AlGaTi in P4/nmm by DFT-PBEsol => average volume per atom 15.8 A^3/atom
Ta3ZrW2 in P4/mmm by optB86b-vdW => average volume per atom 17.8 A^3/atom
HgZr$_{5}$ in P4/mmm by r2SCAN+SOC => average volume per atom 22.6 A^3/atom
Al$_{2}$GaP$_{3}$ in I$\bar{4}$m2, uniaxial strain ε = +2.4% along [001] by DFT-PBEsol => average volume per atom 20.5 A^3/atom
AlCd in P-3m1, 4 + 4 superlattice by DFT-PBEsol => average DOS within approximately ±0.4 eV of the Fermi level 0.376 states/eV per atom
AlB$_{2}$As$_{3}$ in P3m1 by DD-RSH-CAM => computed E$_{gap}$ 1.03 eV
ZnYSbS in R$\bar{3}$m by rVV10 => average volume per atom 25.3 A^3/atom
Cs$_{4}$I$_{3}$F in Pm$\bar{3}$m by PET-OMAD-S (machine-learned potential) => θ$_{D}$ from the mean sound velocity 104.6 K